transition-state theory on rev-vdW-DF2//r2SCAN+rVV10 (no better than guessing on published processes) run on bare Ru(0001) versus amorphous Si3N4 with 4.3 NH2 and 4.3 NH per nm², initial uptake of bis(ethylcyclopentadienyl)ruthenium after the inhibitor 1,3-dimethylimidazol-2-ylidene (100 Pa; a full layer wherever it stays), precursor at 10 Pa (remark: this method missed its lab check on sticking probabilities; first steps on ideal surfaces, not a film's selectivity; one patch of a glass that a learned potential made; the slab has a lower form; this approach missed its lab check on selectivity; uptake on Ru(0001) is rough; uptake on Si3N4 is rough) finished: log10 of the uptake selectivity for Ru(0001) over Si3N4 (ratio of rates) at 150 °C = -7.3, log10 of the uptake selectivity for Ru(0001) over Si3N4 (ratio of rates) at 250 °C = -6.0, log10 of the uptake selectivity for Ru(0001) over Si3N4 (ratio of rates) at 350 °C = -5.0